Simulation summary

r2SCAN+rVV10 gives monoclinic C12H10Cl2N2S2 in #14 an energy separation ΔE to the next valence band of 0.00 eV.
r²SCAN gives triclinic Ag2 Ge1 S3 Se1 Sr1 in #1 an energy separation ΔE to the next valence band of 1.71 eV.
r2SCAN+rVV10 predicts that triclinic C14H11DyN2O11 in #2 has an energy separation ΔE to the next valence band of 0.02 eV.
r2SCAN+rVV10 gives tetragonal ordered Cs0.5K0.5MgP in #99 an energy separation ΔE to the next valence band of 0.00 eV.